{"formula": "PbHfS3", "sg": "Pnma", "case": "-1.5% uniaxial strain along [010]", "xc": "HSE06@PBE", "theoretical bandgap [eV]": 2.35}
{"formula": "CsCl-type CsI", "sg": "Pm-3m, cubic", "xc": "HSE06@PBE", "theoretical bandgap [eV]": 4.58, "expt.": "band gap 6.4 eV"}